First-principles data

Crystal; Symmetry; Case; Functional; Remark; Result
α-cristobalite SiO2(101) with 4.9 single silanols per nm²; -; "Mo atom (in C3H7Cl3MoO; bonded to O and 3 Cl, and to 2 O of the surface) of the adsorbed product of the step O-MoCl4* + iPrOH → O-MoCl3(OiPr)* + HCl (earlier: MoCl5 binds at O-H and loses Cl as HCl), coverage 0.61 per nm²"; PBEsol ΔSCF on r2SCAN+rVV10 geometries; "its lab check passed, but had no case like this; its calibration, in a metal, may not carry over; the product may have lower forms; about the mean of a spin-split line; functionals disagree widely; less sure for a transition metal in a compound"; binding energy Eb of the molybdenum 3d5/2 level with respect to the vacuum level of the surface without adsorbates (calibrated to one measured line) 237.50 eV
polar o-HfO2 co-doped on the cation sublattice with Si (3.12%) and Ti (3.12%); -; cell and ions relaxed to zero stress, single Hf30SiTiO64 SQS cell; LDA; not checked against measurements; mean optical dielectric constant 5.20
platinum; No. 225; suspended 0.63 nm diameter [100]-oriented nanowire, 8 atoms/cell, 300 K, I ∥ wire axis; PBEsol + non-self-consistent spin-orbit coupling; not checked against measurements; "conductance in the ballistic limit 4.04 G₀; ballistic conductance per unit cross-sectional area 1.02 ×10¹⁵ S/m²; ratio of ballistic conductance per cross-sectional area to that of the bulk 0.580; CRTA conductivity divided by the bulk value at identical τ 0.235"
Si0.5Ge0.5(100) slab with one Si-bound OH and one Ge-bound H per dimer, alternating between the two sides of the row; -; "O atom (in CO2; bonded to C; accepting an H bond from O) of reacted CO2 (inserted into a surface Ge-Si bond), adsorbate coverage of 0.82 per nm²"; HSE06 ΔSCF on r2SCAN+rVV10 geometries; "not checked against measurements; one random arrangement of the alloy; other products may be lower; less sure, as electrons probably drifted into a level that the hole pulls down"; O 1s binding energy shift relative to O bonded to C in gas-phase CO2 -5.51 eV